CuTlSiTe4 (I-4) by DFT-HSE06 => calculated E_gap 0.46 eV
CuI doped to 10^16.5 cm⁻³ with lithium and grown at 350 °C with the anion chemical potential a fraction 1 of the way from the anion-poor to the anion-rich limit by VASP (PBEsol with hybrid band edges) => log₁₀ of the valence-band hole concentration in cm⁻³ 19.48, acceptor ionisation energy 0.150 eV, log10(compensating charge concentration [cm^-3]) 17.88, common logarithm of the solubility per cubic centimeter 21.44, solute supersaturation Δμ -0.611 eV
CdBr2 (I-42d) by r²SCAN+rVV10 => enthalpy of formation -0.96 eV atom⁻¹; vs expt.: CdBr2 (R-3m): formation enthalpy = -316 kJ/mol (298 K)
ZrNa2N2 (P-3m1) by r²SCAN+rVV10 => ρ_calc 3.20 g/cm^3, E_coh 4.45 eV atom⁻¹, N(EF) 0.231 per eV per atom